| formula | space group | case | method | remark | result | measured |
|---|---|---|---|---|---|---|
| (11-20) MgYPt4Al2 surface | R-3m, no. 166 | 4.3 Å slab | hybrid DFT (HSE06) | - | calculated band gap 0.00 eV | - |
| Mg7AlPt4 | Imma, no. 74 | well-separated dopants | r²SCAN+D3(BJ) | - | density of states within about 0.4 eV of the Fermi level 0.307 states/eV per atom | - |
| Rb2LiAlH6 | P-3m1, no. 164 | neutral O_i, 60-site supercell, all Δμ = 0 relative to the elemental phases | hybrid DFT (HSE06) | - | formation energy -3.66 eV | - |
| SnS | P2_12_12_1, no. 19 | - | SevenNet-0 (machine-learned potential) | - | formation energy -0.44 eV per atom | SnS (Pnma): formation enthalpy = -100 kJ/mol (298 K) |
| (11-20) HfTi2SiC4 surface | P3m1, no. 156 | 5.0 Å slab | hybrid DFT (HSE06) | - | ionization potential 4.19 eV | - |
| La2Ir4Ge3Si | C222, no. 21 | - | SG4 | - | density of states within about 0.4 eV of the Fermi level 0.534 states/eV per atom | - |
| (110) Mg8La surface | I4/mmm, no. 139 | 20.3 Å slab | DFT-PBEsol | - | surface energy 0.79 J/m² | - |
| SrCaAs2P4 | P1 | - | hybrid DFT (HSE06) | - | mean distance from Sr to its 9 nearest neighbours 3.224 Å | - |
| (11-20) LiCrSe2 surface | R-3m, no. 166 | 14.6 Å slab | HISS | - | net magnetic moment 0.75 μB per atom | - |
| TiTa4NbGe3 | R3, no. 146 | - | PET-OMat-S (machine-learned potential) | doubtful: the cell is unstable against strain in DFT | elastic constant C11 187.1 GPa; elastic constant C12 105.9 GPa; elastic constant C13 121.4 GPa; elastic constant C33 233.2 GPa; elastic constant C44 56.79 GPa | - |
| Ru2Ge3 | I4/mmm | - | DFT-PBEsol | - | density of states within about 0.4 eV of the Fermi level 0.719 states/eV per atom; spin polarisation near the Fermi level 3.65 %; largest spin moment on one atom 0.404 μB | - |
| anti-CdI2-type Ti2O | P-3m1, no. 164 | P_O, 1 out of 9 | DFT-PBEsol | - | substitution energy 4.84 eV | - |
| Sc3RuGa3Ge2 | P31m, no. 157 | W_Sc, 1 out of 9 | optB88-vdW | - | density of states within about 0.4 eV of the Fermi level 0.365 states/eV per atom | - |
| MgHf4Zn5 | P4/mmm, no. 123 | - | DFT (r2SCAN) | - | lattice constant a 3.257 Å; lattice constant c 16.57 Å; density 10.06 g/cm³; mean distance to the nearest neighbour 2.828 Å; shortest distance between two atoms 2.824 Å | - |
| (100) YIrZn surface | Cmcm, no. 63 | 6.2 Å slab | hybrid DFT (HSE06) | - | calculated band gap 0.00 eV | - |
| Ba2CaAg2S4 | C2/m, no. 12 | - | SOGGA | - | hole mass (harmonic mean over directions) 0.545 m_e | - |